{"formula": "hafnium nickel antimonide Hf3Ni4Sb4", "sg": "I-42m", "case": "(001) slab, half a plane of Ni termination above Sb, from the bulk band edges", "xc": "HSE", "electron affinity (EA) [eV]": 3.43}
{"formula": "LN-type zinc metastannate", "case": "antisite zinc on the tin sublattice (Zn_{Sn})", "xc": "r2SCAN with HSE06 band edges", "remark": "further charges may be stable", "double acceptor level (-/2-) above Ev [eV]": 1.60, "double acceptor level (-/2-) below Ec [eV]": 1.54}
{"formula": "CaZr0.25Rh0.75O3", "sg": "Pnma", "case": "random alloy", "xc": "r²SCAN", "formation energy [eV per atom]": -2.31}
{"formula": "YScO2Se", "sg": "P2_1/m", "case": "antisite oxygen on the selenium sublattice (O_{Se})", "xc": "r2SCAN with HSE06 band edges", "number of singly occupied orbitals in the +1 charge state": 1, "number of singly occupied orbitals in the 0 charge state": 0.00, "number of singly occupied orbitals in the -1 charge state": 1}